Zn₁₁Mg₃O₁₄ (space group Cm) was studied in DFT-HSE06, where its calculated band-gap energy equals 3.12 eV.
Within DFT-HSE06, InAuZn₂Se₄ (space group I-42m) is found to have a ΔE_f of -0.62 eV/atom.
Within DFT-r2SCAN, Ir₃Ru₂B₃ (space group P-6m2) is found to have a ΔE_f of -0.22 eV/atom.
Al₂Ca₂O₅ (010) (space group Pmna) was studied in DFT-r2SCAN (remark: perhaps lowered by a distortion), where its surface energy per unit area equals 0.84 J/m2.
Within DFT-r2SCAN, Mo₃ZrN₆ (space group Pmn2₁) is found to have a calculated band-gap energy of 0.00 eV.
InMgSbTe (space group Pca2₁) was studied in r²SCAN+rVV10, where its modulus of rigidity equals 16 GPa and its Young modulus equals 43 GPa.
Within DFT-PBEsol, AuNi₅B₄ (space group C2/m) is found to have a D_calc of 9.83 g/cm³, a signed distance to the hull of all other phases (positive above) of 43 meV atom⁻¹ and an electronic DOS g(E_F) of 0.36 per eV per atom.
Al₂CdO₄ (10-11) (space group R-3m) was studied in DFT-r2SCAN, where its ionization potential equals 5.81 eV.
RbIn(CO₃)(OH)₂ (space group Cmcm) was studied in derived from HSE06, and from the study of self-trapping (r²SCAN+rVV10, with the carrier's self-interaction removed), with any spin-orbit correction, where its calculated conduction band minimum relative to the small hole polaron level, with any spin-orbit correction to E_g equals 3.26 eV.
Within r²SCAN+rVV10, Hg₂K₄PoSe (space group I4₁/amd) is found to have a modulus of rigidity of 12 GPa and a Young modulus of 30 GPa.
orthorhombic SiS2 (space group Ibam) was studied in DFT-HSE06, where its calculated band-gap energy equals 3.84 eV.
Within DFT-r2SCAN, RuNiFe₂ (space group Fm-3m) is found to have a ΔE_f of 0.01 eV/atom.